First-principles data

r2SCAN meta-GGA run on Sc6GeP2Se3 (space group C2/m) finished: σ_abs/V for a small spherical nanoparticle in water at λ = 400–700 nm = 15 μm²/μm³, σ_abs/V for a small spherical nanoparticle in water at λ = 700–1350 nm = 9.7 μm²/μm³
r2SCAN meta-GGA run on YSc2N (space group R-3m) finished: σ_abs/V for a small spherical nanoparticle in water at λ = 400–700 nm = 25 μm²/μm³, σ_abs/V for a small spherical nanoparticle in water at λ = 700–1350 nm = 8.0 μm²/μm³
r2SCAN meta-GGA run on LaIn5Al (space group P4/mmm) finished: σ_abs/V for a small spherical nanoparticle in water at λ = 400–700 nm = 15 μm²/μm³, σ_abs/V for a small spherical nanoparticle in water at λ = 700–1350 nm = 2.7 μm²/μm³
r2SCAN meta-GGA run on Ca2W2N5 (space group C2/m) finished: σ_abs/V for a small spherical nanoparticle in water at λ = 400–700 nm = 6.2 μm²/μm³, σ_abs/V for a small spherical nanoparticle in water at λ = 700–1350 nm = 2.6 μm²/μm³
r2SCAN meta-GGA run on LaPtGe (space group Imm2) finished: σ_abs/V for a small spherical nanoparticle in water at λ = 400–700 nm = 12 μm²/μm³, σ_abs/V for a small spherical nanoparticle in water at λ = 700–1350 nm = 5.4 μm²/μm³
r2SCAN meta-GGA run on LaPd2Al (space group P6_3/mmc) finished: σ_abs/V for a small spherical nanoparticle in water at λ = 400–700 nm = 24 μm²/μm³, σ_abs/V for a small spherical nanoparticle in water at λ = 700–1350 nm = 6.5 μm²/μm³
r2SCAN meta-GGA run on La2MgCu3Ge4 (space group P-4m2) finished: σ_abs/V for a small spherical nanoparticle in water at λ = 400–700 nm = 14 μm²/μm³, σ_abs/V for a small spherical nanoparticle in water at λ = 700–1350 nm = 6.8 μm²/μm³
r2SCAN meta-GGA run on Pt4Zn3In (space group I4/mmm) finished: σ_abs/V for a small spherical nanoparticle in water at λ = 400–700 nm = 20 μm²/μm³, σ_abs/V for a small spherical nanoparticle in water at λ = 700–1350 nm = 5.8 μm²/μm³
r2SCAN meta-GGA run on LaAu2Al4Ge (space group P4/nmm) finished: σ_abs/V for a small spherical nanoparticle in water at λ = 400–700 nm = 12 μm²/μm³, σ_abs/V for a small spherical nanoparticle in water at λ = 700–1350 nm = 6.5 μm²/μm³
r2SCAN meta-GGA run on Y3RuGa (space group Fmmm) finished: σ_abs/V for a small spherical nanoparticle in water at λ = 400–700 nm = 15 μm²/μm³, σ_abs/V for a small spherical nanoparticle in water at λ = 700–1350 nm = 5.6 μm²/μm³
r2SCAN meta-GGA run on Ti3MoGa2C2 (space group P3m1) finished: σ_abs/V for a small spherical nanoparticle in water at λ = 400–700 nm = 12 μm²/μm³, σ_abs/V for a small spherical nanoparticle in water at λ = 700–1350 nm = 4.5 μm²/μm³
r2SCAN meta-GGA run on GdCo2Si2 (space group I4/mmm) finished: σ_abs/V for a small spherical nanoparticle in water at λ = 400–700 nm = 17 μm²/μm³, σ_abs/V for a small spherical nanoparticle in water at λ = 700–1350 nm = 6.9 μm²/μm³
r²SCAN+rVV10 run on BaZnBi3 (space group Pmn2_1) finished: σ_abs/V for a small spherical nanoparticle in water at λ = 400–700 nm = 17 μm²/μm³, σ_abs/V for a small spherical nanoparticle in water at λ = 700–1350 nm = 5.1 μm²/μm³
r2SCAN meta-GGA run on Hf2TaNi9 (space group P4/mmm) finished: σ_abs/V for a small spherical nanoparticle in water at λ = 400–700 nm = 7.4 μm²/μm³, σ_abs/V for a small spherical nanoparticle in water at λ = 700–1350 nm = 1.8 μm²/μm³
r2SCAN meta-GGA run on Pt9Sn2Ge (space group P4/mmm) finished: σ_abs/V for a small spherical nanoparticle in water at λ = 400–700 nm = 8.2 μm²/μm³, σ_abs/V for a small spherical nanoparticle in water at λ = 700–1350 nm = 2.1 μm²/μm³
r2SCAN meta-GGA run on Nb2CuIn (space group P4/mmm) finished: σ_abs/V for a small spherical nanoparticle in water at λ = 400–700 nm = 13 μm²/μm³, σ_abs/V for a small spherical nanoparticle in water at λ = 700–1350 nm = 5.6 μm²/μm³
r2SCAN meta-GGA run on NdFe2Ge2 (space group I4/mmm) finished: σ_abs/V for a small spherical nanoparticle in water at λ = 400–700 nm = 17 μm²/μm³, σ_abs/V for a small spherical nanoparticle in water at λ = 700–1350 nm = 6.0 μm²/μm³
r2SCAN meta-GGA run on V3C2As (space group P6_3/mmc) finished: σ_abs/V for a small spherical nanoparticle in water at λ = 400–700 nm = 16 μm²/μm³, σ_abs/V for a small spherical nanoparticle in water at λ = 700–1350 nm = 4.1 μm²/μm³
r2SCAN meta-GGA run on BaIrAuGa2 (space group P4/mmm) finished: σ_abs/V for a small spherical nanoparticle in water at λ = 400–700 nm = 9.5 μm²/μm³, σ_abs/V for a small spherical nanoparticle in water at λ = 700–1350 nm = 2.7 μm²/μm³
r2SCAN meta-GGA run on YHf4Zn5 (space group P4/mmm) finished: σ_abs/V for a small spherical nanoparticle in water at λ = 400–700 nm = 14 μm²/μm³, σ_abs/V for a small spherical nanoparticle in water at λ = 700–1350 nm = 4.0 μm²/μm³
r2SCAN meta-GGA run on Co2PdGa3 (space group P4/mmm) finished: σ_abs/V for a small spherical nanoparticle in water at λ = 400–700 nm = 18 μm²/μm³, σ_abs/V for a small spherical nanoparticle in water at λ = 700–1350 nm = 10 μm²/μm³
r2SCAN meta-GGA run on Nb3AlC2 (space group P6_3/mmc) finished: σ_abs/V for a small spherical nanoparticle in water at λ = 400–700 nm = 11 μm²/μm³, σ_abs/V for a small spherical nanoparticle in water at λ = 700–1350 nm = 2.9 μm²/μm³
r2SCAN meta-GGA run on Ni5CuGe2 (space group Pbam) finished: σ_abs/V for a small spherical nanoparticle in water at λ = 400–700 nm = 19 μm²/μm³, σ_abs/V for a small spherical nanoparticle in water at λ = 700–1350 nm = 2.8 μm²/μm³
r2SCAN meta-GGA run on Pd5Pt2Cu4 (space group C2/m) finished: σ_abs/V for a small spherical nanoparticle in water at λ = 400–700 nm = 17 μm²/μm³, σ_abs/V for a small spherical nanoparticle in water at λ = 700–1350 nm = 3.3 μm²/μm³